Computed values

a collision-limit estimate on CCSD(T)//PBE0-D3(BJ) gives the gas-phase reaction GeH3(iBu) → GeH3 + iBu (remark: not checked against measurements) a log10 of an upper bound on the high-pressure rate constant in s⁻¹ at 200 °C of -16.1, a log10 of an upper bound on the high-pressure rate constant in s⁻¹ at 300 °C of -10.0 and a log10 of an upper bound on the high-pressure rate constant in s⁻¹ at 400 °C of -5.7.
a collision-limit estimate on ωB97M-V//PBE0-D3(BJ) predicts that the gas-phase reaction WBr5 → WBr4 + Br (remark: not checked against measurements; spin-orbit coupling is treated only roughly) has a log10 of an upper bound on the high-pressure rate constant in s⁻¹ at 200 °C of -2.3, a log10 of an upper bound on the high-pressure rate constant in s⁻¹ at 300 °C of 1.0 and a log10 of an upper bound on the high-pressure rate constant in s⁻¹ at 400 °C of 3.2.